DFT results

At the PBE level, Sr2ZrSnO6 in P4/mmm shows a formation energy of -2.71 eV per atom. According to r²SCAN, ordered HgS0.5Se0.5 in P3m1 (uniaxial strain ∥ [0001]: +2%, transverse dimensions constant) (remark: without LO-TO splitting) has a highest zone-center phonon frequency of 231 cm⁻¹. According to PBE+D3(BJ), ordered MoS0.5Se1.5 in P-3m1 (P-3m1 chemical order, 20% hetero-pairs) has a density of 6.679 g/cm³, a mean distance to the nearest neighbour of 2.486 Å, a lattice constant a of 3.244 Å and a lattice constant c of 25.15 Å. At the PET-OMat-S (machine-learned potential) level, NiCu3Al4 in P4/mmm (biaxial ε_∥ = +0.75%, (110) plane) shows an energy relative to the unstrained cell of 0.941 meV/atom and a mean in-plane stress, positive in tension of 1.566 GPa.